| Compound | Symmetry | Case | Method | Remark | Result |
|---|---|---|---|---|---|
| the reaction N2O* → NO* + N* on Mo(110) precovered with 10.7 CO per nm² | - | 1.12 nm² cell | RPBE//rev-vdW-DF2 | an adsorbed state may be short-lived; the barrier may be too high, as the path starts above the reactants' lowest state; the reactant is unbound in this method, so this means little | forward barrier Ea,fwd, referenced to the adsorbed reactant 0.17 eV |
| O3 on fluorinated α-Al2O3(1-102) (8.2 terminal and 8.2 bridging F per nm²) | - | adsorbed as the whole molecule, 0.82 per square nanometre | rev-vdW-DF2//r²SCAN+rVV10 | not checked against measurements; the surface is metastable, as it has a lower form; a bond of the surface opens | E_slab+ads − E_slab − E_ads,free -0.76 eV |
| amorphous HfO2 on an amorphous Al2O3 substrate | - | Al atom (bonded to 5 O at 1.76 to 1.95 Å; 2.2 Å from the defect's centre; 0.9 Å into the amorphous Al2O3 from the interface) at an O vacancy with added H (charge +3; 1.2 Å into the amorphous HfO2 from the interface) in a stack | PBEsol ΔSCF on HSE06 geometries | atoms' shifts narrowly missed their lab check; one small model of the interface; includes a wider rearrangement of the stack; atoms move off their sites; the passivant doesn't stay bonded at the defect; the frozen core made Al's shifts 12% off in test molecules | ΔEB(Al 2p) relative to the same atom in the defect-free system 0.79 eV; initial-state contribution to the Al 2p core-level shift relative to the same atom without the defect 0.73 eV; ΔEB^final(Al 2p), screening term only, vs. the same atom without the defect 0.06 eV |
| wolfram | Im-3m, No. 229 | step running along the [010] direction on the (100) facet, vicinal model: unreconstructed (701), single-height steps, terrace width = 11.1 Å | LDA on rescaled PBEsol geometries | the same calculation in r2SCAN+rVV10 missed its lab check; not converged with the slab's thickness or the k-mesh; the unreconstructed terrace may be unstable against steps | step energy per repeat unit along the edge -36 meV; step energy per unit length -11.5 meV/Å |
| perovskite BaZrO3 with 1 Al for Zr and 1 F for O in 8 formula units | - | lowest arrangement found, stress-free, space group P4 | DFT (LDA) | not checked against measurements; its symmetry isn't settled | calculated energy gap 3.1 eV |
| Cu_In-H complex near the a-HfO2/a-In2O3 interface | - | within non-crystalline In2O3, 3.2 Å from interface no. 1 | DFT-HSE06 | one site in one model; its depth differs with its charge | total spin magnetization in charge state 0 1 μB; largest Hirshfeld atomic magnetic moment, on Cu, in charge state 0 0.72 μB |
| H interstitial near the interface between HfO2 and Ga-terminated GaAs(001) | - | 0.1 Å into the GaAs from interface 2, the lower cation-terminated (001) face of GaAs against HfO2, bonded to 1 O at charge +1, bonded to 1 Ga + 1 Hf at charge -1 | DFT-r2SCAN | one site in one model; a metastable level in HSE06; the H stays a proton, with its electrons on the stack's own atoms; the same calculation in HSE06 missed its lab check | Et − Ev (0/-1), GaAs 0.57 eV |
| a regular C-C bond with added H and OH near the interface of SiO2 on the polar faces of 4H-SiC (model 4) | - | 1.1 Å into the 4H-SiC from interface 1, the Si face, (0001), of 4H-SiC against SiO2 | DFT-HSE06 | one site in one model; a lower structure may be missing; the passivant doesn't stay bonded at the defect; the defect moves or rebonds away from this site; its depth differs with its charge; this method missed its lab check | trap energy ET − EV for the 0/-1 transition, with EV of 4H-SiC 2.26 eV; trap energy ET − EV for the -1/-2 transition, with EV of 4H-SiC 2.69 eV |
| the gas-phase dissociation WCl4Br → WCl4 + Br | - | - | CCSD(T)//ωB97X-D3(BJ) | not checked against measurements; some of this molecule's thresholds have a large triples correction | dissociation energy at 0 K 2.11 eV |
| wurtzite GaN with Mg on 12.5% of the cation sites and W on 4.17% of the cation sites | - | stress-free, one quasi-random Ga40Mg6W2N48 cell | DFT-HSE06 | not checked against measurements | static relative permittivity εr normal to c at constant strain 10.11; ε∥(0) for E ∥ c at fixed strain 11.86 |
| clean (110) surface of tantalum | - | surface Ta atom (bonded to H and 10 Ta, and to C and Ga of the adsorbate; 0.1 Å above the adsorbate-free surface's top heavy atom) beside reacted GaEt3 (split into C2H5Ga (on Ta), C2H5 (on Ta), C2H4 (on Ta) and H (on Ta)), θ = 0.81 nm⁻² | r²SCAN ΔSCF on r²SCAN+rVV10 geometries | its lab check passed, but had no case like this; other products may be lower | Ta 4f7/2 core-level binding energy (CLBE, Fermi-level reference, aligned to one measured peak) 22.10 eV; ΔBE(Ta 4f7/2) vs. the substrate peak 0.54 eV; initial-state term of ΔEB(Ta 4f7/2) relative to the substrate line 0.51 eV; core-hole screening contribution to the Ta 4f7/2 BE shift relative to the substrate signal 0.03 eV |
| TaN | Fm-3m | free-standing 0.66 nm thick (100) film, 3 atomic layers, 300 K, current along [001] | DFT-r2SCAN | not checked against measurements | ballistic conductance per unit width 14.3 G₀/nm; ballistic conductance normalised to cross-sectional area 1.68 ×10¹⁵ S/m²; (G_bal/A)/(G_bal/A)_bulk 1.13; relative conductivity σ/σ_bulk (constant-τ approximation, same τ for both) 0.775 |
| splitting of surface-bound SiH2I2 into surface-bound SiHI2 and H on the Ni/Si-terminated (111) face of NiSi already carrying 6.9 adsorbed chlorine atoms per square nanometer | - | periodic surface cell of 1.16 square nanometres | harmonic transition-state theory on r²SCAN+rVV10//rev-vdW-DF2 | the same calculation in rev-vdW-DF2 missed its lab check on clean surfaces' barriers; it may split as it lands | log10 kf(200 °C) in s⁻¹ 4.4; log10 kf(300 °C) in s⁻¹ 5.9; log10 kf(400 °C) in s⁻¹ 6.9 |
| Ba-substituted perovskite SrTiO3 (4 Ba on Sr sites per 8 formula units) | - | one quasi-random cell, (110) film at 0% biaxial strain, space group Cc | r²SCAN+rVV10 | not checked against measurements; for one orientation of the dopants | ECoN(Ba) 11.9; largest barium shift from the ideal position 0.07 Å; average Ti bond length 1.955 Å; minimum bond length around Ti 1.878 Å; ECoN(Ti) 5.6; largest titanium shift from the ideal position 0.15 Å |
| decomposition of the PF adsorbate to F and P adatoms on rhodium (100) | - | - | rev-vdW-DF2 | - | F–P distance in the transition state, breaking bond 2.15 Å; absolute value of the transition-state imaginary frequency, frozen slab 157 1/cm; net adsorbate charge at the transition state from Bader analysis -0.27 e; change in forward activation energy on including zero-point energy -0.04 eV |
| gas-phase reaction AlH(CH3)Cl + HCl → AlHCl2 + CH4 | - | - | ωB97M-V//ωB97X-D3(BJ) | - | 298 K reaction enthalpy -152.2 kJ mol⁻¹; Gibbs free energy of the products relative to the reactants at 100 °C and 1 bar -145.0 kJ mol⁻¹; Gibbs free energy of the products relative to the reactants at 200 °C and 1 bar -143.2 kJ mol⁻¹; Gibbs free energy of the products relative to the reactants at 300 °C and 1 bar -141.2 kJ mol⁻¹; Gibbs free energy of the products relative to the reactants at 400 °C and 1 bar -139.0 kJ mol⁻¹ |
| Li/Sc co-doped zinc-blende ZnO (8.33% Li and 8.33% Sc, as fractions of cation sites) | - | zero external stress, random alloy modelled by one Zn40Li4Sc4O48 SQS | HSE06 on r²SCAN+rVV10 geometries | not checked against measurements | valence-band maximum relative to that of the wurtzite phase, aligned at the anions -0.08 eV; lowest unoccupied level relative to that of the wurtzite phase, aligned at the anions -0.14 eV |
| diffusion of the pair of substitutional Si and a vacancy on Ni sites along the Σ9 (221)[1-10] symmetric tilt grain boundary in CsCl-type NiAl | - | - | DFT-PBEsol | not checked against measurements; a path might leave an antisite behind; a lower path may exist | activation energy for migration along [1-10] 2.32 eV; activation energy for migration along [11-4] 2.78 eV |
| 2H-aluminium nitride | - | Cr interstitial (Cr_i), 1 × 10^20 defects per cm^3, each with charge +3 and 3 unpaired electrons, no scattering by free carriers, mean over crystal directions | HSE06 (partly with r²SCAN force constants) + T-matrix and Boltzmann transport | the same calculation in r2SCAN missed its lab check on dopants that give free carriers; the defect's scattering is probably a little low; leaves out scattering by the defect's spin or reorientation | phonon thermal conductivity at room temperature with mean free paths limited to 20 nm by boundary scattering 24.4 W/(m K); phonon thermal conductivity at room temperature with mean free paths limited to 100 nm by boundary scattering 46.9 W/(m K); phonon thermal conductivity at room temperature with mean free paths limited to 1000 nm by boundary scattering 81.0 W/(m K) |
| the reaction Si2H6* → 2 SiH3* on Si-terminated tetragonal MoSi2(112) precovered with 1.8 C6H6 per nm² | - | 1.65 nm² cell | harmonic transition-state theory on r²SCAN+rVV10//rev-vdW-DF2 | the same calculation in rev-vdW-DF2 missed its lab check on clean surfaces' barriers | log10 kf(200 °C) in s⁻¹ 0.3; log10 kf(300 °C) in s⁻¹ 2.2; log10 kf(400 °C) in s⁻¹ 3.6; log₁₀ of the reaction probability per gas-surface collision at 300 °C, without blocking by the layer -8.9 |
| amorphous In-Ga oxide (In:Ga = 2:1) | - | In atom (bonded to 6 O at 2.12 to 2.29 Å), defect-free, quenched sample 7 | HSE06 on r²SCAN geometries | such values missed their lab check, which had only other elements; a learned potential made the glass | ¹¹⁵In quadrupole coupling C_Q (eQV_zz/h) 144 MHz |
| α-cristobalite SiO2(101) with 4.9 single silanols per nm² | - | reaction O-H* + SiCl4 + NMe3 → O-SiCl3* + NMe3·HCl (first ligand exchange), 1.63 nm² cell | r²SCAN+rVV10 | - | ZPE contribution to Ea (from the adsorbed state) 0.00 eV; change in zero-point energy from the separated reactants to the transition state 0.03 eV; zero-point correction to the co-adsorption energy of both molecules before reaction 0.03 eV; ΔE_ZPE of reaction, separated products minus separated reactants -0.01 eV |
| O interstitial near the amorphous SiO2/amorphous InGaZnO4 interface | - | amorphous SiO2 layer, 1.8 Å away from interface 1, bonded to 2 silicon atom(s) when the charge is +2 and 2 when it is -2 | TASK | one site in one model; a metastable level in HSE06; includes a wider rearrangement of the stack; the defect moves or rebonds away from this site; not converged with the cell's size; an unsure charge correction; its depth differs with its charge; the same calculation in HSE06 missed its lab check | ε(+2/+1) − E_VBM, a-InGaZnO4 0.27 eV |
| β-gallium sesquioxide | C2/m, No. 12 | substitutional Au impurity at the Ga site (AuGa), charge -1, spin 1/2, on the Ga site with 6 O at a mean 2.00 Å, about C1 symmetry, nucleus: Ga with 4 O at 1.80 to 1.86 Å, 3.37 Å from the atom with the most spin | PBEsol on HSE06 geometries | the isotropic part lacks core polarization | isotropic hyperfine parameter a(⁶⁹Ga) 20.7 MHz; ⁶⁹Ga anisotropic hyperfine parameter b (A∥ = a + 2b) 2.49 MHz |